First-principles data

[SevenNet-l3i5 (machine-learned potential)] PtPd2NiSi4 (Pm): volume = 14.5 Å³ per atom
[HSE06@PBE] Ga3AlIn2N6 (P31m), +3% uniaxial strain along [1-100], other dimensions held: computed band gap = 2.17 eV
[DFT-r2SCAN] Al2PAs (F-43m) (remark: doubtful: it includes the strain energy of another functional's geometry): energy relative to the P-4m2 order = 1.551 meV/atom
[DFT-PBEsol] Y2OSe2, sheet, on the lattice of Bi2OSe2: electron affinity = 4.43 eV